Simulation summary

compound & method & remark & 200 °C forward rate constant, log10(k/s⁻¹) & 300 °C forward rate constant, log10(k/s⁻¹) & 400 °C forward rate constant, log10(k/s⁻¹) & log10 of the site-normalized backward rate constant in s⁻¹ at unit coverages, 300 °C \\
\hline
the reaction CH3N* → CH2N* + H* on Si/Ti-terminated Ti5Si3(0001) & harmonic transition-state theory on RPBE//rev-vdW-DF2 & the program warned about an electronic state & 5.0 & 6.4 & 7.3 & 0.6 \\
the reaction BH* → B* + H* on Rh(100) & harmonic transition-state theory on rev-vdW-DF2 & this method missed its lab check on barriers; the saddle is mainly another motion than the bond's breaking & 12.8 & 12.8 & 12.8 & 9.8 \\